{"formula": "AlHg₂CuTeS₃", "sg": "P1", "xc": "PBEsol", "calculated energy gap [eV]": 0.25}
{"formula": "Cu₃AgPt₂", "sg": "P4/mmm", "xc": "HSE06", "calculated energy gap [eV]": 0.00}